DFT results

formula & space group & theory & remark & energy relative to the composition-weighted average of Ag$_3$Ge and Au$_3$Ge in their P63/mmc forms [meV atom⁻¹] \\
\hline
Ag5AuGe2 & Amm2 & r2SCAN & doubtful: it includes the strain energy of another functional's geometry & -16.46 \\